pristine α-Al2O3(0001), surface O atom (bonded to 5 Al; 2.2 Å below the adsorbate-free surface's top heavy atom) beside reacted ZnEt2 (split into C2H5Zn (on O) and C2H5 (on Al)), coverage 0.73 per nm²
functional: r2SCAN+rVV10
remark: other products may be lower
d_min(O–Al): 1.88 Å
longest O–Al bond length: 2.15 Å